Computed values

crystal & space group & theory & remark & total magnetic moment per atom [μ_B/atom] \\
\hline
Pd₇B₃ & P6₃mc, no. 186 & GGA-PBEsol & - & 0.00 \\
Al₇Ag₁₆YB₈O₃₂ & I-4, no. 82 & HSE06 & - & 0.00 \\
Sn₂AgSb₃ & Cc, no. 9 & r2SCAN+rVV10 & - & 0.00 \\
GaV₃C & Cmcm, no. 63 & r2SCAN+rVV10 & - & 0.00 \\
TiNa₂OS₂ & P2₁/c, no. 14 & r²SCAN & - & 0.00 \\
Co₇Sc₃B₂ & P6₃/mmc, no. 194 & r²SCAN & - & 0.00 \\
Sr2Sc2O5 & Cmce & HSE06 & - & 0.00 \\
GaAu₁₅Ag₂₀ & Pmm2, no. 25 & r²SCAN & - & 0.00 \\
BiAcTe & I4/mmm, no. 139 & r2SCAN+rVV10 & - & 0.00 \\
monoclinic manganese(II) metavanadate & - & r²SCAN & the magnetic order is undecided & 0.00 \\
Sc₂Ba₃O₅Te & P4/mmm, no. 123 & r²SCAN & - & 0.00 \\
MoNaO₃ & P2₁/c, no. 14 & r2SCAN+U & - & 0.00 \\
Sr2GdMoO6 & P21/c & r²SCAN & the magnetic order is undecided & 0.80 \\
In₈CdCu₇Te₁₆ & I-4, no. 82 & HSEsol & - & 0.00 \\
InY₃O₆ & R-3, no. 148 & r2SCAN+rVV10 & - & 0.00 \\
TaTiC₂ & R-3m, no. 166 & r2SCAN+rVV10 & - & 0.00 \\